formula & symmetry & case & functional & remark & result \\
\hline
ReNi5Al & P4/mmm & - & PBEsol & - & C33 202.8 GPa; C44 73.43 GPa; maximum zone-centre vibrational frequency of the computational cell 381.0 1/cm; νH 0.341; longitudinal sound velocity vl (polycrystalline) 5.209 km s⁻¹; aggregate shear-wave velocity VS 2.559 km s⁻¹ \\
ZrAg2Ga & Fm-3m & - & HSE06 & doubtful: it includes the strain energy of another functional's geometry & ΔHf -0.1 eV/atom \\
MgCd2Te3 & Cc & - & HSE06 & - & theoretical band gap Eg 2.1 eV \\
Rb2K2MgBi2 & R-3m & - & PBEsol & - & ΔHf -0.3 eV/atom \\
PtIn4 & Im-3m & - & HSE06 & - & frequency of the lowest Γ-point optical mode (negative values denote imaginary frequencies) -35.52 1/cm \\
Fe5Ge & P-3m1 & in the unit cell of Fe5Sn & PBEsol & - & theoretical band gap Eg 0.0 eV \\
C18H10Cl2Bi2 & P2_1/c & - & LDA & - & theoretical direct band gap 2.636 eV \\
ψ-Au3In2 & - & - & LDA & doubtful: it includes the strain energy of another functional's geometry & ΔHf -0.2 eV/atom \\